First-principles data

Compound	Space group	System	Functional	Remark	Result
amorphous In-Zn-O with In:Zn = 2:1	-	O atom (bonded to 2 In and 2 Zn; 2.90 Å from the defect) at interstitial H (charge -1; as H on metal; nearest metals Zn at 1.7 Å, In at 2.1 Å, In at 3.0 Å, Zn at 3.3 Å and In at 3.9 Å)	DFT (r2SCAN)	such values missed their lab check; a learned potential made the glass; usually not the lowest form at this charge	oxygen-17 quadrupolar coupling C_Q 1.26 MHz; quadrupolar asymmetry parameter η_Q 0.32
Si0.5Ge0.5(100), with OH on each dimer's Si and H on its Ge, on alternate sides of the row	-	band of the antisymmetric C-H stretch of CH3 bonded to N (the lower in wavenumber of 2 such; 8 modes per cell) at the reacting site after the step O-H* + Hf(NMe2)4 → O-Hf(NMe2)3* + HNMe2, 1.2 nm² cell	rev-vdW-DF2	one random arrangement of the alloy; the product may have lower forms	d_avg of the bonds involved in the stretching mode 1.110 Å
SiHI2* on Si-terminated TaSi2(10-12) precovered by N(CH3)2* at 3.9 nm⁻²	-	in-plane cell area 1.53 nm²	optB88-vdW//rev-vdW-DF2	the same calculation in rev-vdW-DF2 missed its lab check on clean surfaces; the layer rearranges into a higher form than its reference, and a lower one may exist	energy of formation from HI(g), SiH4(g) and H2(g) -1.53 eV
beta-Ga2O3	C2/m, No. 12	complex of Ga-site Li and Ga-site Sn (LiGa–SnGa), charge +1, spin 1, on the Ga site with 4 O at a mean 1.84 Å and the Ga site with 6 O at a mean 2.00 Å, about Cs symmetry, nucleus: Ga with 4 O at 1.81 to 1.89 Å, 1.89 Å from the atom with the most spin, mean of 2 alike	DD-PBE0 on HSE06 geometries	the sign means little, as η is near 1	⁶⁹Ga quadrupole coupling constant 24.0 MHz
ligand-transfer intermediate in the gas-phase reaction HfI4 + Ga(CH3)3 → Hf(CH3)I3 + Ga(CH3)2I	-	on the singlet surface but off the reaction path, with the old bonds as well as the new	ωB97X-D3(BJ)	-	molar entropy at 298 K and 1 bar referenced to the isolated reactants -189.2 J/(mol K); bond length d_Hf–Ga of the additional bond between the two reacting species 2.79 Å; Mayer bond order of the additional Hf–Ga bond between the two reactants 0.19; bond length d_Hf–C of the additional bond between the two reacting species 2.66 Å; Mayer bond order of the additional Hf–C bond between the two reactants 0.34; sum of Hirshfeld charges on the atoms of the first reactant -0.10 e
lone ruthenium adatom on a pseudomorphic Zn monolayer film on Cu(100)	-	-	r2SCAN+rVV10	not checked against measurements; a lower site may have been missed; the adatom is metastable, as it's lower once it enters or rearranges the surface; the adatom is partly embedded, or the surface buckles under it; functionals disagree on its spin; the added element's arrangement is assumed	activation energy for adatom hopping along the easiest direction 0.631 eV
sinoite (Si2N2O)	-	Si-site B (BSi), total spin moment of 1 μB in the 0 charge state and 0 μB in the -1 charge state	DD-r2SCAN	such values missed their lab check	E_em for electron capture at q = 0 (vertical, if radiative) 4.81 eV; E_abs for electron photoemission to the conduction band from q = -1 (vertical) 7.12 eV; vertical optical emission energy, defect to valence band, charge -1 before capture 0.93 eV; vertical optical ionization energy, hole to the valence band, initial charge state 0 3.24 eV
bixbyite Y2O3	-	O-site Cl (ClO), charge -1, spin 1, about C1 symmetry, nucleus: Y with 6 O at 2.27 to 2.33 Å, 3.62 Å from the atom with the most spin	DD-PBE0 on HSE06 geometries	hardly checked against measurements for such a metal; the orbital term is left out, and may be large; the isotropic part lacks core polarization	⁸⁹Y isotropic hyperfine coupling constant -11.8 MHz; ⁸⁹Y uniaxial hyperfine constant (A∥ − a_iso)/2 -0.75 MHz
rutile GeO2	P42/mnm, No. 136	complex of Ge-site Si and a missing O atom (SiGe–VO), defect charge +2, point group C2v	PBEsol at r2SCAN's lattice	-	length of the shortest Si–O bond at the defect center 1.667 Å
N migration toward the Si-terminated (111) face of NiSi2 from below	-	N coverage 5.9 atoms/nm² (3 per cell), most weakly bound atom moving from its most stable subsurface site (depth ≤ 2.58 Å) to its most stable surface site, the rest staying adsorbed	BEEF-vdW + harmonic transition-state theory on rescaled rev-vdW-DF2 geometries and vibrations	not checked against measurements; the layer reconstructs the surface, and other reconstructions may be lower; a whole plane shifted sideways, so it may depend on the slab's size; the saddle leads to a state with a displaced host atom	log₁₀ rate constant (s⁻¹) at 200 °C 0.4; log₁₀ rate constant (s⁻¹) at 300 °C 2.6; log₁₀ rate constant (s⁻¹) at 400 °C 4.2
O on N's site with added H near the interface of Si3N4 on the polar faces of GaN	-	Ga-face GaN(0001)/Si3N4, interface no. 1, 3.9 Å on the GaN side	hybrid DFT (HSE06)	one site in one model; not checked against measurements	H binding energy, E_F at the valence band top of GaN, reference interstitial H 4.9 Å into GaN, positive when bound -0.87 eV; binding energy (positive if bound) relative to interstitial H 4.9 Å into the GaN, Fermi level at mid-gap of GaN -0.87 eV; binding energy of H (positive for bound) referenced to the H interstitial 4.9 Å deep in GaN, E_F at the conduction-band minimum of GaN 1.30 eV
wurtzite AlN	-	Al-site W (WAl), in the q = +3 charge state	PBEsol (partly with r2SCAN force constants) + T-matrix	not checked against measurements; the defect's scattering is probably a little low; a charged defect's resonance can depend on the cell's size	frequency of the lowest phonon-scattering resonance, sharp or broad, determined from scattering phase shifts 3.2 THz
TS1 of aqueous Si-Ge oxidation by HO2⁻ in the SiGe cluster model Si(GeH3)(OH)2-GeH3	-	6 further explicit waters, etchant at 1 mol/L, multistep oxidation; at this point: Si-O forms	ωB97M-V/SMD//B3LYP-D4	-	Si-Ge WBO (bond to leaving group) 0.89; partial charge on the central Si from IAO population analysis 1.16 e; net atomic charge of the leaving Ge from IAO population analysis 0.16 e; Wiberg bond order of the Si–O bond being formed 0.22
amorphous In-Ga oxide (In:Ga = 1:5)	-	O atom (bonded to 3 Ga; 3.78 Å from the defect) at interstitial H (charge -1; as a hydroxyl; nearest metals Ga at 2.4 Å, Ga at 2.5 Å, Ga at 2.5 Å, Ga at 2.7 Å and Ga at 2.8 Å)	DFT (r2SCAN)	such values missed their lab check; a learned potential made the glass; metals trap two of the electrons, and in HSE06 such forms are almost never as stable as charge +1	oxygen-17 quadrupolar coupling C_Q 6.07 MHz; quadrupolar asymmetry parameter η_Q 0.30
H_i near the interfaces of Hf0.5Zr0.5O2 with a SiO2 interlayer on Si(001)	-	3.1 Å into the amorphous Hf0.5Zr0.5O2 from interface 2, the first interface of SiO2 with Hf0.5Zr0.5O2, bonded to 1 O at charge +1, bonded to 2 Hf + 1 Zr at charge -1	hybrid DFT (HSE06)	one site in one model; shallow levels aren't counted	stable defect charge state q from VBM to CBM of Si 1 e
α-Al2O3	R-3c	C on Al's site next to C on O's site, in its lowest form at each charge	hybrid DFT (HSE06)	the supercell may bias an open shell's anisotropy; not checked against measurements	change in defect formation energy at -1.5% volumetric strain under hydrostatic deformation, charge state 0 70 meV; change in defect formation energy at +1.5% volumetric strain under hydrostatic deformation, charge state 0 -78 meV; E_form(ε_biax = -2%) − E_form(ε_biax = 0), (001) plane, q = 0 -156 meV; E_form(ε_biax = +2%) − E_form(ε_biax = 0), (001) plane, q = 0 84 meV; change in defect formation energy at -1% strain under uniaxial stress along [100] for charge state 0, most favorable orientation -44 meV; change in defect formation energy at +1% strain under uniaxial stress along [100] for charge state 0, most favorable orientation -6 meV
clean TiN(100) surface	-	ordered monolayer of the alcohol C8H18O (R-OH → RO* + ½ H2, R = octyl), 3.2 molecules per square nanometre, with 2 in the computational cell	optB88-vdW on rev-vdW-DF2 geometries	this kind of calculation missed its lab check; such changes were mostly too negative; noisy by about 0.05 eV	work function shift ΔΦ on coating 0.36 eV
bare Rh(111)	-	band of the C-C stretch of CH3 bonded to C (one mode per cell) at the reacting site before the step Et* + H* → C2H6 (earlier: C2H6 dissociates at a bond to H), 1.0 nm² cell	DFT-PBEsol	not checked against measurements	IR intensity per cell from the dynamic dipole normal to the surface 0.2 km/mol
orthorhombic ordered Mg0.5Zn0.5O	Pmc21, No. 26	O-site Cl (ClO), ordered alloy, Wyckoff position 2a, neighbors: 2 Mg + 2 Zn, mean distance 1.98 Å	DFT (r2SCAN)	-	QTAIM charge of the Cl atom with the defect in the +1 charge state -0.77 e
wurtzite GaN	P63mc, No. 186	complex of Ga-site Be and a missing Ga atom (BeGa–VGa), ground-state configuration in each charge state	DD-r2SCAN	not checked against measurements	lowest principal value of the force dipole tensor at defect charge q = -2, Fermi level at the top of the valence band (positive when it dilates the crystal) -7.5 eV; middle eigenvalue of the elastic dipole tensor, charge state -2, E_F at the valence band maximum (positive for lattice expansion) -4.3 eV; largest principal value of the elastic dipole tensor in charge state -2 with the Fermi level at the VBM (positive for lattice expansion) -0.1 eV
amorphous phase of In-Ga-Zn-O with 3:1:1 cation stoichiometry	-	Ga atom (bonded to 5 O; 2.66 Å from the defect) at interstitial H (charge -1; as a hydroxyl; nearest metals Ga at 2.6 Å, Ga at 2.7 Å, In at 2.7 Å, In at 2.8 Å and In at 3.2 Å)	LAK on r2SCAN geometries	such values missed their lab check; a learned potential made the glass; metals trap two of the electrons, and in HSE06 such forms are almost never as stable as charge +1	⁷¹Ga quadrupole coupling C_Q (eQV_zz/h) -17.3 MHz
gaseous BH3(NCMe)	-	name: (acetonitrile)trihydridoboron	binary-encounter-Bethe (BEB) theory on G0W0 levels//ωB97X-D3(BJ)	not checked against measurements	total electron-impact ionization cross section Q_ion(100 eV) 9.46 Å²; total electron-impact ionization cross section Q_ion(200 eV) 7.44 Å²; total electron-impact ionization cross section Q_ion(500 eV) 4.34 Å²; total electron-impact ionization cross section Q_ion(1000 eV) 2.62 Å²
cubic AlRh	Pm-3m, No. 221	bound P–vacancy pair, with the vacancy on the Al site,, 8 Rh and 6 Al around P, counting Al vacancy formation relative to pure Al, P supplied by PH3 with loss of H2	DFT (r2SCAN)	not checked against measurements	solution energy without ZPE correction 2.82 eV; E_sol (with ZPE) 2.62 eV
zinc-blende ZnSe	F-43m, No. 216	Fe at an interstitial site (Fe_i), q = +1, 3 unpaired spins, without phonon-carrier scattering	PBEsol (partly with r2SCAN force constants) + T-matrix and Boltzmann transport	the same calculation in r2SCAN missed its lab check on dopants that give free carriers; the defect's scattering is probably a little low; leaves out scattering by the defect's spin or reorientation	κ_L at 300 K with 1 × 10¹⁷ defects/cm³ 18.1 W/m·K; κ_L at 300 K with 1 × 10¹⁸ defects/cm³ 18.0 W/m·K; phononic thermal conductivity at 300 K with 1 × 10¹⁹ defects per cubic centimetre 16.8 W/m·K; lattice thermal conductivity at 300 K for a defect concentration of 1 × 10²⁰ cm⁻³ 12.2 W/m·K; phonon heat conductivity for 1 × 10²¹ defects per cubic centimeter at 300 K 5.62 W/m·K
transition state for diffusion of N into the Si-terminated C49-TiSi2(021) surface	-	axes a < c < b, 1.2 N atoms/nm², between its most stable site up to 2.37 Å deep and that 2.37 to 4.73 Å deep	rev-vdW-DF2	the real surface would probably be partly covered by its own adatoms	frequency ν of the softer of the two N vibrations perpendicular to the diffusion path, host held fixed 502 cm^-1; vibrational wavenumber of N in the frozen host (upper of two modes normal to the path) 748 cm^-1
the gas-phase ligand exchange AlHF2 + BH3 → AlH2F + BH2F	-	-	collision-limit rate theory on PBE0-D3(BJ)//ωB97X-D3(BJ)	not checked against measurements; no saddle was found, and the real rate may be far lower; the pair may be trapped as a complex	common logarithm of an upper bound on the second-order rate coefficient in cm³ molecule⁻¹ s⁻¹ at 100 °C in the infinite-pressure limit -13.1; common logarithm of an upper bound on the second-order rate coefficient in cm³ molecule⁻¹ s⁻¹ at 200 °C in the infinite-pressure limit -12.1; common logarithm of an upper bound on the second-order rate coefficient in cm³ molecule⁻¹ s⁻¹ at 300 °C in the infinite-pressure limit -11.5; common logarithm of an upper bound on the second-order rate coefficient in cm³ molecule⁻¹ s⁻¹ at 400 °C in the infinite-pressure limit -11.1
alpha-cristobalite SiO2 (101) surface, single silanol coverage 4.9 /nm²	-	reaction O-Ta(NMe2)4* + O3 → O-Ta(NMe2)3(NMeCH2-OOOH)* (oxidant's insertion; following O-H* + Ta(NMe2)5 → O-Ta(NMe2)4* + HNMe2; the grafted Ta is bonded to one O of the surface), A = 1.63 nm² per surface cell	transition-state theory on HSE06-D3(BJ)//r2SCAN+rVV10	not checked against measurements; a higher saddle may lie on the way; a spin crossing wasn't calculated; an electron probably moves on adsorption; one determinant describes ozone poorly; the surface has already gained unpaired spins	base-10 logarithm of the rate constant (s⁻¹) at 100 °C, with the adsorbed state as the initial state 2.2; base-10 logarithm of the rate constant (s⁻¹) at 200 °C, with the adsorbed state as the initial state 4.2; base-10 logarithm of the rate constant (s⁻¹) at 300 °C, with the adsorbed state as the initial state 5.5; base-10 logarithm of the rate constant (s⁻¹) at 400 °C, with the adsorbed state as the initial state 6.5
amorphous In-Zn-O with In:Zn = 1:2	-	In atom (bonded to 5 O at 2.09 to 2.22 Å) (the higher in coupling of 2 such), sample 7, generated by quenching, no defect introduced	LAK on r2SCAN geometries	such values missed their lab check, which had only other elements; a learned potential made the glass	¹¹⁵In NMR quadrupolar coupling parameter C_Q 198 MHz
AlP (F-43m) with a substitutional tin concentration of 1.5×10²¹ cm⁻³ (6.25% of the aluminum sublattice)	-	periodically repeated neutral dopants, lattice constants fixed at the undoped r2SCAN values, no SOC	DFT (r2SCAN)	not checked against measurements	valence-band shift ΔE_v relative to the undoped crystal, aligned at the host cores -0.074 eV; spectral weight P_Km(k) of the valence band edge state 98 %; fraction of the valence band edge state on tin 1.6 %; shift of the conduction band minimum on doping, referenced to the host atomic cores -0.098 eV; spectral weight retained by the conduction band edge 99 %; tin character of the conduction band edge 8.3 %
fourth transition state in the aqueous oxidation of the Si-H bond of SiH2(NH2)-H (a cluster model of hydrogen-rich nitride or polysilazane) by HO2⁻	-	3 further explicit waters, etchant at 1 mol/L, multistep oxidation; at this point: H-O forms, Si-H breaks and O-O breaks	B3LYP-D4/C-PCM	-	length of the Si–H bond to the leaving group 1.618 Å; magnitude of the imaginary frequency ν‡ 741 cm^-1
insertion reaction CuI + SiF2 → Cu(SiF2I) in the gas phase	-	-	ωB97X-D3(BJ)	a species has a lower, rearranged form	Hirshfeld partial charge on Cu in the reaction product 0.31 e; Hirshfeld partial charge on Si in the reaction product 0.21 e
F-covered monoclinic ZrO2(-111), 18.0 F atoms/nm²	-	top Zr atom (originally bonded to 6 F; already out on the surface, 6.4 Å from its lattice site) carrying 3 I (the surface has 3 F fewer), reconstructed surface, 1.33 nm² cell	r2SCAN+rVV10	the surface has many rebuilt forms, and lower ones may exist; the surface is metastable, as it has a lower form	Bader partial charge on the zirconium atom 2.29 e; combined Bader charge of the ligands -1.47 e; distance the Zr atom is displaced outwards 0.03 Å; shortest Zr–surface bond length 2.19 Å; number of surface atoms still bonded to the Zr atom 3